At the r2SCAN+D3(BJ)-ATM+SOC level, Au4V3Nb5 [P1, #1] (remark: doubtful: it includes the strain energy of another functional's geometry) shows an energy of mixing from V2Au and Nb2Au in the C2/m structure of 23.73 meV/atom.

At the DD-r2SCANH level, MgLiP [P6_3mc, #186] shows a theoretical smallest direct gap of 3.308 eV.

According to DFT-PBEsol, Mg3BN3 [P4/mmm, #123] (uniaxial strain ∥ [110]: -2.4%) has a lowest optical phonon at the zone centre (negative if imaginary) of 138.5 cm⁻¹, a mean lattice thermal conductivity at 300 K of 16.00 W/(m K), a lattice thermal conductivity across the c axis at 300 K of 18.40 W/(m K), a lattice thermal conductivity along the c axis at 300 K of 11.19 W/(m K) and a mean lattice thermal conductivity at 300 K with a single isotope of each element of 16.43 W/(m K).

At the rVV10 level, MoF3 [C2/m, #12] shows a highest zone-centre vibration of the computed cell of 646.5 cm⁻¹.

At the DFT (r2SCAN) level, Au2HPS4 [P1] (+3% biaxial strain in the (001) plane, other dimensions held) shows a lowest optical phonon at the zone centre (negative if imaginary) of 43.90 cm⁻¹, a mean electronic relative permittivity of 4.501 and a long-wavelength refractive index (mean over directions) of 2.122.

According to DFT-PBEsol, RbTlPdF3Br [Pm] (-2% biaxial strain in the (001) plane) has an energy relative to the unstrained cell of 2.512 meV/atom and a mean in-plane stress, positive in tension of -0.925 GPa.

At the rVV10 level, VZr2Se5S [Cm] shows a bulk modulus of 37 GPa.

At the WC level, SnLi2O3 [Cmmm, #65] shows a volume of 10.8 Å³ per atom.

According to DFT (r2SCAN), GaV4Ge [P4/mmm, #123] (-1% equibiaxial strain in (001)) has a volume of 13.4 Å³ per atom.

According to SevenNet-0 (machine-learned potential), Cu2SrBa3O4Se2 [I4mm, #107] has a bulk modulus of 57 GPa.

According to hybrid DFT (HSE06), SnTi2 [P6_3/mmc, #194] (-1.5% equibiaxial strain in (0001)) has a lowest optical phonon at the zone centre (negative if imaginary) of 92.17 cm⁻¹.

According to DFT-PBEsol, SnNb2Sc2Ge [Imma, #74] has a theoretical band gap of 0.00 eV.

At the DFT (r2SCAN) level, In3AuSb4 [I-42m] (remark: without LO-TO splitting) shows a top optical phonon of 171 cm⁻¹.

At the r2SCAN-L level, Sn2ZnY [P4/nmm, #129] (remark: doubtful: it includes the strain energy of another functional's geometry) shows an energy of formation of -0.43 eV per atom.

At the PET-OMat-S (machine-learned potential) level, TiTaWC3 [P-6, #174] shows an elastic constant C44 of 97.85 GPa, a Poisson's ratio (Hill average) of 0.285, a longitudinal speed of sound in a polycrystal of 6.379 km/s, a transverse speed of sound in a polycrystal of 3.497 km/s and an elastic Debye temperature of 523.0 K.

At the PET-OMAD-S (machine-learned potential) level, Al5Cr [P6_322, #182] shows a volume of 14.4 Å³ per atom.